Computed values

crystal; space group; functional; result
Ga4P3HS; Pmn21; r²SCAN+D4; magnetic moment 0.00 μB per atom
PdCd3; #139; r2SCAN meta-GGA; calculated band gap 0.00 eV
Y3O4Br; R-3m; HSE06 hybrid DFT; calculated least direct gap 4.79 eV
SrZnSiSe4; #40; r2SCAN meta-GGA; magnetic moment 0.00 μB per atom
Ca2GaN; Cmcm; r²SCAN+rVV10; volume 20.1 Å³ per atom
NaLi2AsS4; #33; r2SCAN meta-GGA; volume 23.1 Å³ per atom
AgHg2AsO4; Pbam; HSE06 hybrid DFT; calculated band gap 1.86 eV
Ba2SnTeO6; #225; r²SCAN+rVV10; "density 6.86 g/cm³; energy above competing phases 122 meV/atom; cohesive energy 4.98 eV/atom"